Calculated properties

GaP (space group F-43m), interstitial Ni at the Ga core of the Lomer edge dislocation, Burgers vector 1/2⟨110⟩, line along ⟨110⟩, glide plane (001), core structure: 5/7 ring, one defect per 15.4 Å of line by HSE06 on r²SCAN geometries (remark: not checked against measurements; the crystal between the cell's cores is strongly sheared) -> stable q (core site, E_F − E_V = E_g/2) 1 e, thermodynamically stable defect charge state in bulk, midgap Fermi level 0.00 e, (+1/0) transition level above the bulk valence band maximum for the defect in bulk material 0.70 eV
isolated Ir atom dissolved in low-density a-SiO2, E_F at midgap by PBEsol on r²SCAN geometries (remark: not checked against measurements; the glass is a bond-switching model) -> equilibrium charge state 0.00 e
elemental silicon (space group Fd-3m), Ta dopant on the Si lattice site at the Shockley partial with 90° between its line and Burgers vector, Burgers vector 1/6⟨112⟩, line along ⟨110⟩, glide plane (111), core structure: glide set, with the double-period reconstruction, one defect per 15.4 Å of line by HSE06 on r²SCAN geometries (remark: not checked against measurements) -> stable q (core site, E_F − E_V = E_g/2) 0.00 e, thermodynamically stable defect charge state in bulk, midgap Fermi level 0.00 e, core-site defect level (+1/0) above bulk E_v 0.34 eV, core-site defect level (0/-1) above bulk E_v 0.79 eV, (+1/0) transition level above the bulk valence band maximum for the defect in bulk material 0.36 eV, (0/-1) transition level above the bulk valence band maximum for the defect in bulk material 0.81 eV
carborundum (space group F-43m), C-site F at the 90° Si-core Shockley partial, Burgers vector 1/6⟨112⟩, line along ⟨110⟩, glide plane (111), core structure: glide set, with the double-period reconstruction, one defect per 12.3 Å of line by HSE06 on r²SCAN geometries (remark: not checked against measurements) -> stable q (core site, E_F − E_V = E_g/2) 1 e, thermodynamically stable defect charge state in bulk, midgap Fermi level 2 e, core-site defect level (+1/0) above bulk E_v 2.11 eV, (+3/+2) transition level above the bulk valence band maximum for the defect in bulk material 1.09 eV, (+2/+1) transition level above the bulk valence band maximum for the defect in bulk material 1.24 eV
sodium interstitial in amorphous GeSe, E_F at midgap by r²SCAN+rVV10 on r²SCAN geometries (remark: not checked against measurements; a learned potential made the glass) -> equilibrium charge state 1 e
nickel interstitial in amorphous MgSiO3, E_F at midgap by HSE06 on r²SCAN geometries (remark: not checked against measurements; a learned potential made the glass) -> equilibrium charge state 1 e
gallium monoarsenide (space group F-43m), C_Ga at the Ga core of the vacancy-type Frank partial dislocation, (111) stacking fault bounded by a 1/3⟨111⟩ partial running along ⟨110⟩, minimum-energy core found, linear defect density 1 per 16.0 Å by HSE06 on r²SCAN geometries (remark: not checked against measurements) -> stable q (core site, E_F − E_V = E_g/2) -1 e, thermodynamically stable defect charge state in bulk, midgap Fermi level 1 e, (+1/0) transition level above the bulk valence band maximum for the defect in bulk material 1.20 eV, (0/-1) transition level above the bulk valence band maximum for the defect in bulk material 1.21 eV
an extra Be atom in porous organosilicate glass (SiCOH) with two methyl groups to three Si, Fermi level at mid-gap by r²SCAN (remark: not checked against measurements; the glass is a bond-switching model; no lower charge was tried) -> equilibrium charge state 0.00 e
gallium mononitride (space group P6_3mc), F replacing N at an edge-type threading dislocation with an a-type Burgers vector, Burgers vector 1/3⟨11-20⟩, line along [0001], glide plane (1-100), core structure: 5/7 ring, one defect per 10.4 Å of line by HSE06 on r²SCAN geometries (remark: not checked against measurements) -> stable q (core site, E_F 51% of the way from VBM to CBM) 0.00 e, most stable charge state in the bulk with the Fermi level 51% of the way up the gap 2 e, (+2/0) transition level above the bulk valence band maximum for the defect in bulk material 2.68 eV
iron interstitial in amorphous HfO2, E_F at midgap by r²SCAN (remark: not checked against measurements; a learned potential made the glass) -> equilibrium charge state 2 e
gallium(III) antimonide (space group F-43m), Ga-site Cd at the 90° Sb-core Shockley partial, Burgers vector 1/6⟨112⟩, line along ⟨110⟩, glide plane (111), core structure: glide set, with the double-period reconstruction, one defect per 17.3 Å of line by HSE06 on r²SCAN geometries (remark: not checked against measurements; an electronic state is unsure) -> stable q (core site, E_F − E_V = E_g/2) -1 e, thermodynamically stable defect charge state in bulk, midgap Fermi level -1 e
zinc monoselenide (space group F-43m), As_Se at the Se core of the 30° Shockley partial dislocation, 1/6⟨112⟩ Burgers vector, ⟨110⟩ line direction, (111) glide plane, lowest-energy core among those tried, defects 16.0 Å apart along the line by HSE06 on r²SCAN geometries (remark: not checked against measurements) -> stable q (core site, E_F − E_V = E_g/2) 1 e, thermodynamically stable defect charge state in bulk, midgap Fermi level -1 e, (0/-1) transition level above the bulk valence band maximum for the defect in bulk material 0.53 eV
single W atom inserted into an amorphous SiCN:H network with 21 at.% H, E_F at midgap by PBEsol on r²SCAN geometries (remark: not checked against measurements; the glass is a bond-switching model; no lower charge was tried; the guest binds to a flaw of the glass in some cells) -> equilibrium charge state 0.00 e
potassium interstitial in amorphous Ta3N5, E_F at midgap by HSE06 on r²SCAN geometries (remark: not checked against measurements; a learned potential made the glass) -> equilibrium charge state 1 e